Task: estimate the GLLB-SC result for tetragonal BaSrHf2O6 in P4/mmm.
Answer: mean electron effective mass 0.55 electron masses

Q: What does PBEsol+SOC give for monoclinic W3MoS2Se6 in Pm (remark: doubtful)?
A: The mean electron effective mass is 0.69 electron masses.

Q: What does GGA-PBEsol give for a sheet of InGaSe2?
A: The mean electron effective mass is 0.15 electron masses.

Q: What does GGA-PBE give for rhombohedral Li2Co3TaO8 in R-3m (+2% uniaxial strain along [0001], other dimensions held)?
A: The mean electron effective mass is 1.89 electron masses.

Task: estimate the GGA-PBE result for HfZrGeSiO8 in I-4 (+1.5% uniaxial strain along [100]) (remark: doubtful).
Answer: mean electron effective mass 1.56 electron masses

Q: What does TASK give for monoclinic Sn3Ge5Se7Te in Pm?
A: The mean electron effective mass is 0.24 electron masses.

Task: estimate the RPBE result for rhombohedral NaLiTaNbO6 in R3 (+1% uniaxial strain along [1-100]).
Answer: mean electron effective mass 1.07 electron masses

Q: What does LDA give for MoSSe in P63mc (+1.6% uniaxial strain along [1-100]) (remark: doubtful)?
A: The mean electron effective mass is 0.54 electron masses.

Q: What does r2SCAN+rVV10 give for monoclinic Cd4Te3S in Cm?
A: The mean electron effective mass is 0.11 electron masses.

Task: estimate the mBJ result for tetragonal Sr2TiSnO6 in P4/mmm (remark: doubtful).
Answer: mean electron effective mass 0.89 electron masses

Q: What does r²SCAN give for orthorhombic InAl2N3 in Cmc21 (-0.75% uniaxial strain along [001])?
A: The mean electron effective mass is 0.26 electron masses.

Q: What does LDA give for monoclinic ScGaN2 in Cm (remark: doubtful)?
A: The mean electron effective mass is 0.74 electron masses.

Task: estimate the GGA-PBE result for an atomically thin sheet of PbO (-1.2% uniaxial strain in its plane, at right angles to a shortest lattice vector).
Answer: mean electron effective mass 0.40 electron masses

Q: What does LDA give for rhombohedral K5CuSb2 in R-3m (-1.2% biaxial strain in the (0001) plane)?
A: The mean electron effective mass is 0.18 electron masses.

Task: estimate the PBE+D3(BJ) result for rhombohedral SnSi3O8 in R3m.
Answer: mean electron effective mass 0.76 electron masses

Task: estimate the r²SCAN result for an atomically thin sheet of InGaSSe (+1% biaxial strain in its plane).
Answer: mean electron effective mass 0.21 electron masses